{"formula": "zinc-blende GaAs", "sg": "F-43m", "case": "interstitial As, net spin 0 μB at charge +1 and 1 μB at charge 0, in a metastable form at charge 0", "xc": "DD-r²SCAN", "remark": "such values missed their lab check", "reorganization energy in charge state +1, from the optimized geometry of charge state 0 [eV]": 0.76}
{"formula": "hexagonal La2O3", "case": "point defect Sb_{La}, spin magnetic moments of 0 and 1 μB in charge states 0 and -1, respectively", "xc": "DD-r²SCAN", "remark": "one charge is never the lowest (negative U); such values missed their lab check", "reorganization energy in charge state 0, from the optimized geometry of charge state -1 [eV]": 2.13, "S (q = 0, from the q = -1 geometry)": 72, "effective vibrational energy ħΩ of the charge 0 state along the 0/-1 configuration coordinate [meV]": 27, "effective vibrational energy ħΩ of the charge -1 state along the 0/-1 configuration coordinate [meV]": 19}
{"formula": "β-Ga2O3", "sg": "C2/m", "case": "Ca on Ga's site next to a vacancy of O, on the O site with 3 Ga neighbours at a mean 1.91 Å and the Ga site with 6 O neighbours at a mean 2.00 Å, net spin 1 μB at charge 0 and 0 μB at charge -1, in a metastable form at charge -1", "xc": "HSE06", "remark": "one charge is never the lowest (negative U); such values missed their lab check", "reorganization energy in charge state 0, from the optimized geometry of charge state -1 [eV]": 1.43, "S (q = 0, from the q = -1 geometry)": 55, "effective vibrational energy ħΩ of the charge 0 state along the 0/-1 configuration coordinate [meV]": 22, "reorganization energy in charge state -1, from the optimized geometry of charge state 0 [eV]": 1.18, "S (q = -1, from the q = 0 geometry)": 44, "effective vibrational energy ħΩ of the charge -1 state along the 0/-1 configuration coordinate [meV]": 22}
{"formula": "α-quartz SiO2", "sg": "#154", "case": "N_{O}–Li_{i}, total spin moment of 1 μB in the -1 charge state and 0 μB in the -2 charge state, with a metastable structure in the -2 charge state", "xc": "r²SCAN", "remark": "one charge is never the lowest (negative U); the pair isn't bound at some charges; from an extrapolated curve; such values missed their lab check", "reorganization energy in charge state -2, from the optimized geometry of charge state -1 [eV]": 2.11}
{"formula": "m-HfO2", "case": "Vac_{Hf}–Vac_{O}, at the O site with 3 Hf neighbors (average distance 2.08 Å), spin moment 0 μB in the -2 charge state and 1 μB in the -3 charge state, with the -3 charge state in a metastable structure", "xc": "HISS", "remark": "such values missed their lab check", "reorganization energy in charge state -2, from the optimized geometry of charge state -3 [eV]": 1.56, "S (q = -2, from the q = -3 geometry)": 52, "effective vibrational energy ħΩ of the charge -2 state along the -2/-3 configuration coordinate [meV]": 27, "effective vibrational energy ħΩ of the charge -3 state along the -2/-3 configuration coordinate [meV]": 27}
{"formula": "diamond cubic Si", "sg": "Fd-3m", "case": "Sn on Si's site next to interstitial N, net spin 1 μB at charge 0 and 0 μB at charge -1, in a metastable form at charge 0", "xc": "DD-r²SCAN", "remark": "such values missed their lab check", "reorganization energy in charge state 0, from the optimized geometry of charge state -1 [eV]": 0.23, "S (q = 0, from the q = -1 geometry)": 12, "effective vibrational energy ħΩ of the charge 0 state along the 0/-1 configuration coordinate [meV]": 19, "reorganization energy in charge state -1, from the optimized geometry of charge state 0 [eV]": 0.17, "S (q = -1, from the q = 0 geometry)": 9.2, "effective vibrational energy ħΩ of the charge -1 state along the 0/-1 configuration coordinate [meV]": 19}
{"formula": "4H-SiC", "case": "Si_{C}–H_{i}, C_h site, net magnetic moment 1 μB at q = 0 and 0 μB at q = -1, not the lowest-energy form but a metastable one at q = -1", "xc": "HISS", "remark": "one charge is never the lowest (negative U); such values missed their lab check", "reorganization energy in charge state 0, from the optimized geometry of charge state -1 [eV]": 0.95, "S (q = 0, from the q = -1 geometry)": 11, "effective vibrational energy ħΩ of the charge 0 state along the 0/-1 configuration coordinate [meV]": 83, "reorganization energy in charge state -1, from the optimized geometry of charge state 0 [eV]": 0.91, "S (q = -1, from the q = 0 geometry)": 11, "effective vibrational energy ħΩ of the charge -1 state along the 0/-1 configuration coordinate [meV]": 80}
{"formula": "monoclinic ZrO2", "sg": "P21/c", "case": "C on O's site, on the O site with 4 Zr neighbours at a mean 2.21 Å, net spin 0 μB at charge 0 and 1 μB at charge -1, in a metastable form at charge 0", "xc": "HISS", "remark": "one charge is never the lowest (negative U); a lower electronic state was found; such values missed their lab check", "reorganization energy in charge state 0, from the optimized geometry of charge state -1 [eV]": 1.66}
{"formula": "sinoite (Si2N2O)", "case": "point defect Sb_{Si}, spin magnetic moments of 1 and 0 μB in charge states 0 and -1, respectively", "xc": "HISS", "remark": "such values missed their lab check", "reorganization energy in charge state 0, from the optimized geometry of charge state -1 [eV]": 1.35, "S (q = 0, from the q = -1 geometry)": 39, "effective vibrational energy ħΩ of the charge 0 state along the 0/-1 configuration coordinate [meV]": 30, "reorganization energy in charge state -1, from the optimized geometry of charge state 0 [eV]": 1.47, "S (q = -1, from the q = 0 geometry)": 38, "effective vibrational energy ħΩ of the charge -1 state along the 0/-1 configuration coordinate [meV]": 34}
{"formula": "α-Al2O3", "case": "C_{Al}–Vac_{O}, total spin moment of 1 μB in the -2 charge state and 0 μB in the -3 charge state, with a metastable structure in the -2 charge state", "xc": "r²SCAN", "remark": "it has rearranged away from the named sites; the same atoms are lower as another defect; one charge is never the lowest (negative U); a lower electronic state was found; such values missed their lab check", "reorganization energy in charge state -3, from the optimized geometry of charge state -2 [eV]": 5.02}
{"formula": "GaN", "case": "B_{Ga}–Li_{Ga}, total spin moment of 1 μB in the +1 charge state and 0 μB in the 0 charge state, with a metastable structure in the +1 charge state", "xc": "HSE06", "remark": "the same atoms are lower as another defect; from an extrapolated curve; such values missed their lab check", "reorganization energy in charge state +1, from the optimized geometry of charge state 0 [eV]": 0.52, "S (q = +1, from the q = 0 geometry)": 12}
{"formula": "rutile TiO2", "sg": "#136", "case": "point defect Cr_{Ti}, spin magnetic moments of 1 and 2 μB in charge states +1 and 0, respectively", "xc": "DD-r²SCAN", "remark": "a lower electronic state was found; depends on the cell's size; such values missed their lab check", "reorganization energy in charge state +1, from the optimized geometry of charge state 0 [eV]": 0.96, "S (q = +1, from the q = 0 geometry)": 29, "effective vibrational energy ħΩ of the charge +1 state along the +1/0 configuration coordinate [meV]": 27, "reorganization energy in charge state 0, from the optimized geometry of charge state +1 [eV]": 1.05, "S (q = 0, from the q = +1 geometry)": 36, "effective vibrational energy ħΩ of the charge 0 state along the +1/0 configuration coordinate [meV]": 24}
{"formula": "beta-Si3N4", "case": "Al_{Si}–H_{i}, total spin moment of 0 μB in the 0 charge state and 1 μB in the -1 charge state, with a metastable structure in the 0 charge state", "xc": "DD-r²SCAN", "remark": "a lower electronic state was found; one charge is never the lowest (negative U); from an extrapolated curve; such values missed their lab check", "reorganization energy in charge state -1, from the optimized geometry of charge state 0 [eV]": 2.37}
{"formula": "α-quartz GeO2", "sg": "P3121", "case": "vacancy of Ge, net spin 0 μB at charge 0 and 1 μB at charge -1, in a metastable form at charge -1", "xc": "DD-r²SCAN", "remark": "one charge is never the lowest (negative U); such values missed their lab check", "reorganization energy in charge state 0, from the optimized geometry of charge state -1 [eV]": 2.10, "S (q = 0, from the q = -1 geometry)": 93, "effective vibrational energy ħΩ of the charge 0 state along the 0/-1 configuration coordinate [meV]": 20, "effective vibrational energy ħΩ of the charge -1 state along the 0/-1 configuration coordinate [meV]": 18, "PL band width W(0 K) for hole capture by the -1 state [eV]": 0.54}
{"formula": "wurtzite BeO", "sg": "#186", "case": "point defect Vac_{Be}, spin magnetic moments of 3 and 2 μB in charge states +1 and 0, respectively", "xc": "HISS", "remark": "such values missed their lab check", "reorganization energy in charge state +1, from the optimized geometry of charge state 0 [eV]": 1.24, "S (q = +1, from the q = 0 geometry)": 13, "effective vibrational energy ħΩ of the charge +1 state along the +1/0 configuration coordinate [meV]": 88, "reorganization energy in charge state 0, from the optimized geometry of charge state +1 [eV]": 1.31, "S (q = 0, from the q = +1 geometry)": 12, "effective vibrational energy ħΩ of the charge 0 state along the +1/0 configuration coordinate [meV]": 99}
{"formula": "rutile SnO2", "case": "point defect Vac_{Sn}, total spin moment of 1 μB in the -1 charge state and 2 μB in the -2 charge state, with a metastable structure in the -1 charge state", "xc": "r²SCAN", "remark": "may be a broken-symmetry spin state; one charge is never the lowest (negative U); such values missed their lab check", "reorganization energy in charge state -1, from the optimized geometry of charge state -2 [eV]": 0.45, "S (q = -1, from the q = -2 geometry)": 8.0, "effective vibrational energy ħΩ of the charge -1 state along the -1/-2 configuration coordinate [meV]": 38, "reorganization energy in charge state -2, from the optimized geometry of charge state -1 [eV]": 0.47, "S (q = -2, from the q = -1 geometry)": 8.3, "effective vibrational energy ħΩ of the charge -2 state along the -1/-2 configuration coordinate [meV]": 41}